Calculated properties

r²SCAN0 gives triclinic Ba16GaZr3O24 (P1) a formation energy of -2.96 eV/atom.
r2SCAN gives monoclinic ordered Ba1.5Sr0.5Ge (P21/m) a formation energy of -0.65 eV/atom.